DFT results

HSE06 gives a onefold-coordinated O dangling bond (one Si neighbour) near the interface of SiO2 on Si(111), model 2 (in the amorphous SiO2, 0.7 Å away from interface 2) (remark: one site in one model; this method missed its lab check) a thermodynamic transition level ε(0/-1) relative to the Si valence band maximum of 0.25 eV, an energy from the 0/-1 defect level up to the conduction band minimum of silicon of 0.87 eV, a (0/-1) charge transition level above the VBM of amorphous SiO2 of 3.86 eV and a (0/-1) charge transition level below the CBM of amorphous SiO2 of 3.61 eV.